non-crystalline SiO2–B2O3–CaO (56.4 mol% SiO2, 22.7 mol% B2O3, 20.9 mol% CaO) | r²SCAN with HSE06's shift (remark: a learned potential made the glass) | theoretical optical band gap (Tauc) 7.201 eV | refractive index n at λ = 633 nm 1.532
non-crystalline As30S70 | r²SCAN with HSE06's shift (remark: a learned potential made the glass; this method failed a lab check: Tauc gap, between like materials) | theoretical optical band gap (Tauc) 2.206 eV
amorphous Ta80Nb11Ba9 oxide | r²SCAN with HSE06's shift (remark: a learned potential made the glass) | theoretical optical band gap (Tauc) 4.443 eV | refractive index n at λ = 633 nm 2.098
non-crystalline HfO2-La2O3 (molar ratio 97.4:2.6) | r²SCAN with HSE06's shift (remark: a learned potential made the glass) | theoretical optical band gap (Tauc) 5.408 eV | refractive index n at λ = 633 nm 2.081
non-crystalline Te72Ge18Se10 | r²SCAN with HSE06's shift (remark: a learned potential made the glass; this method failed a lab check: Tauc gap, between like materials) | theoretical optical band gap (Tauc) 0.722 eV
non-crystalline HfO2-Ta2O5 (molar ratio 92.5:7.5) | r²SCAN with HSE06's shift (remark: a learned potential made the glass) | theoretical optical band gap (Tauc) 5.028 eV | refractive index n at λ = 633 nm 2.103
amorphous Ti60Sc26Si14 oxide | r²SCAN with HSE06's shift (remark: a learned potential made the glass) | theoretical optical band gap (Tauc) 4.343 eV | refractive index n at λ = 633 nm 2.166
non-crystalline Ta2O5-TiO2-Ga2O3 (molar ratio 81.3:13.1:5.6) | r²SCAN with HSE06's shift (remark: a learned potential made the glass) | theoretical optical band gap (Tauc) 4.635 eV | refractive index n at λ = 633 nm 2.062
non-crystalline Si46Te31S23 | r²SCAN with HSE06's shift (remark: a learned potential made the glass; this method failed a lab check: Tauc gap, between like materials) | theoretical optical band gap (Tauc) 1.243 eV
non-crystalline Si0.77Ca0.23O0.29N0.98 | r²SCAN with HSE06's shift (remark: a learned potential made the glass) | theoretical optical band gap (Tauc) 4.833 eV | refractive index n at λ = 633 nm 1.946
non-crystalline Y2O3–HfO2–Al2O3–La2O3 (22.7 mol% Y2O3, 43.8 mol% HfO2, 19.5 mol% Al2O3, 14.1 mol% La2O3) | r²SCAN with HSE06's shift (remark: a learned potential made the glass) | theoretical optical band gap (Tauc) 5.572 eV | refractive index n at λ = 633 nm 1.960
non-crystalline B2O3–SiO2–Al2O3 (52.9 mol% B2O3, 31.9 mol% SiO2, 15.1 mol% Al2O3) | r²SCAN with HSE06's shift (remark: a learned potential made the glass) | theoretical optical band gap (Tauc) 7.463 eV | refractive index n at λ = 633 nm 1.490
non-crystalline HfO2-ZrO2 (45 mol% ZrO2, balance HfO2) | r²SCAN with HSE06's shift (remark: a learned potential made the glass) | theoretical optical band gap (Tauc) 5.240 eV | refractive index n at λ = 633 nm 2.126
non-crystalline Ge44Se31Sb25 | r²SCAN with HSE06's shift (remark: a learned potential made the glass; this method failed a lab check: Tauc gap, between like materials) | theoretical optical band gap (Tauc) 0.417 eV
non-crystalline Al2O3-Y2O3 (molar ratio 78:22) | r²SCAN with HSE06's shift (remark: a learned potential made the glass) | theoretical optical band gap (Tauc) 5.668 eV | refractive index n at λ = 633 nm 1.729
amorphous Ge44Si26Se30 | r²SCAN with HSE06's shift (remark: a learned potential made the glass; this method failed a lab check: Tauc gap, between like materials) | theoretical optical band gap (Tauc) 0.818 eV
amorphous Ta56Pb29Ti8Ge7 oxide | r²SCAN with HSE06's shift (remark: a learned potential made the glass) | theoretical optical band gap (Tauc) 4.194 eV | refractive index n at λ = 633 nm 2.137
non-crystalline SiO2–Al2O3–B2O3 (72.6 mol% SiO2, 24.2 mol% Al2O3, 3.2 mol% B2O3) | r²SCAN with HSE06's shift (remark: a learned potential made the glass) | theoretical optical band gap (Tauc) 6.397 eV | refractive index n at λ = 633 nm 1.510
non-crystalline HfO2–Ta2O5 (78.8 mol% HfO2, 21.2 mol% Ta2O5) | r²SCAN with HSE06's shift (remark: a learned potential made the glass) | theoretical optical band gap (Tauc) 4.797 eV | refractive index n at λ = 633 nm 2.119
amorphous Si62B32P6 oxide | r²SCAN with HSE06's shift (remark: a learned potential made the glass) | theoretical optical band gap (Tauc) 8.249 eV | refractive index n at λ = 633 nm 1.451
non-crystalline Al2O3-SiO2 (molar ratio 65.3:34.7) | r²SCAN with HSE06's shift (remark: a learned potential made the glass) | theoretical optical band gap (Tauc) 5.923 eV | refractive index n at λ = 633 nm 1.644
non-crystalline SiO2–MgO–P2O5 (76.3 mol% SiO2, 20.6 mol% MgO, 3.1 mol% P2O5) | r²SCAN with HSE06's shift (remark: a learned potential made the glass) | theoretical optical band gap (Tauc) 6.702 eV | refractive index n at λ = 633 nm 1.499
amorphous Ta74Nb6Te20 oxide | r²SCAN with HSE06's shift (remark: a learned potential made the glass) | theoretical optical band gap (Tauc) 4.179 eV | refractive index n at λ = 633 nm 2.124
non-crystalline HfO2–SiO2–Nb2O5 (57.3 mol% HfO2, 30.3 mol% SiO2, 12.4 mol% Nb2O5) | r²SCAN with HSE06's shift (remark: a learned potential made the glass) | theoretical optical band gap (Tauc) 4.451 eV | refractive index n at λ = 633 nm 1.954